First-principles data

When Ba2Au5Ge3 (P-4m2) is calculated with LDA, the electronic density of states near the Fermi level (within about 0.4 eV) is 0.344 states/eV per atom.
We ran vdW-DF-cx+SOC on MgIrSn (P4/nmm, tetragonal) and found that its electronic density of states near the Fermi level (within about 0.4 eV) is 0.383 states/eV per atom.
We ran LAK on neutral interstitial Al in Nb4AlC2As (P-6m2, hexagonal) (32 atoms/cell) and found that its electronic density of states near the Fermi level (within about 0.4 eV) is 0.368 states/eV per atom.
When a neutral Ir vacancy defect in Ca4Ir (Pm-3m, cubic) (40 atoms/cell) is calculated with mBEEF, the electronic density of states near the Fermi level (within about 0.4 eV) is 0.669 states/eV per atom.